r2SCAN meta-GGA predicts that the (010) face of ErScNi [Pm] (NSP calculation) has a surface energy σ of 1.32 J/m^2. r2SCAN meta-GGA gives the (101) surface of Ba16GdSc15O40 [P1] a surface energy σ of 0.87 J/m^2. r2SCAN meta-GGA predicts that the (0001) face of La5Si3O13 [P6_3/m] has a surface energy σ of 0.75 J/m^2. r2SCAN+rVV10 predicts that the (130) surface of In9AlSb2As8 [P-4] (remark: perhaps lowered by a distortion) has a surface energy σ of 0.74 J/m^2. r2SCAN meta-GGA predicts that the (100) face of CsPd2Rh2O8 [C2/m] has a surface energy σ of 0.82 J/m^2. r2SCAN meta-GGA predicts that the (111) face of Ca9Y2O12 [C2/m] (remark: may be polar) has a surface energy σ of 1.20 J/m^2. r2SCAN meta-GGA gives the (010) face of olivine-type Ca2GeO4 a surface energy σ of 1.13 J/m^2. GGA-PBEsol gives the (001) face of orthorhombic LaRhO3 a surface energy σ of 1.44 J/m^2. r2SCAN+rVV10 predicts that the (100) surface of AgCdGaTe3 [Cm] (remark: may be polar) has a surface energy σ of 0.43 J/m^2. r2SCAN meta-GGA predicts that the (10-10) face of ScWC2 [P6_3/mmc] has a surface energy σ of 2.07 J/m^2. r2SCAN meta-GGA predicts that the (110) face of CaNiSi2 [Cmcm] (NSP calculation) has a surface energy σ of 1.13 J/m^2. r2SCAN+rVV10 predicts that the (001) surface of Hf2Pt2SnGe [P-4m2] (remark: may be polar) has a surface energy σ of 2.29 J/m^2. r2SCAN meta-GGA gives the (0001) face of InGaTeO6 [P321] a surface energy σ of 1.55 J/m^2. r2SCAN meta-GGA predicts that the (0001) face of ZnSi(BO3)2 [R-3] has a surface energy σ of 1.04 J/m^2. GGA-PBEsol predicts that the (001) surface of Zr4BN [Imma] has a surface energy σ of 1.89 J/m^2. r2SCAN meta-GGA predicts that the (31-4) face of AcRhSi3 [C2/m] has a surface energy σ of 1.11 J/m^2. r2SCAN meta-GGA predicts that the (10-11) face of Eu2Pd6Si [R-3m] has a surface energy σ of 1.20 J/m^2. r2SCAN meta-GGA gives the (10-11) face of Mg5Hg3 [P6_3/mcm] a surface energy σ of 0.73 J/m^2. GGA-PBEsol gives the (101) surface of TiVB3 [Cmcm] a surface energy σ of 3.67 J/m^2. GGA-PBEsol predicts that the (01-12) surface of Zr15WO9N16 [R3] (remark: may be polar) has a surface energy σ of 1.96 J/m^2. r2SCAN meta-GGA gives the (100) face of Ni2CuSi [I4/mmm] (NSP calculation) a surface energy σ of 1.91 J/m^2. r2SCAN meta-GGA predicts that the (101) face of Cu4Se5S [Pmmn] has a surface energy σ of 0.34 J/m^2. r2SCAN meta-GGA gives the (118) face of TiAl3 [I4/mmm] a surface energy σ of 1.55 J/m^2. r2SCAN meta-GGA gives the (105) surface of Li3Zn2Be2Al3S10 [I-42d] (remark: may be polar) a surface energy σ of 0.75 J/m^2.